* Rb₄ZrS₄ (rubidium zirconium sulfide) (P4₂/nmc, no. 137): r2SCAN+rVV10 distance between the nearest zirconium and sulfur atoms 2.41 Å, distance between the nearest rubidium and sulfur atoms 3.32 Å